DFT results

Eu2Mo2O7 pyrochlore
functional: r2SCAN
energy of formation: -2.7 eV/atom

Tl2GeSe3 in P-1
functional: r2SCAN
energy of formation: -0.5 eV/atom

CoSn3 in Cmce
functional: r2SCAN
energy of formation: 0.1 eV/atom

Ir3Si in I4/mcm
functional: r2SCAN
energy of formation: -0.4 eV/atom
measured: formation enthalpy -36.7 kcal/mol (298 K)

Ag8Zn4In in C2/m
functional: r2SCAN
energy of formation: 0.0 eV/atom

B2 ScCd in Pm-3m
functional: r2SCAN
energy of formation: -0.3 eV/atom

NiPtSi2 in P21/m
functional: r2SCAN
energy of formation: -0.6 eV/atom

Ba3FeSbO7 in Cmcm
functional: r²SCAN+U
energy of formation: -2.5 eV/atom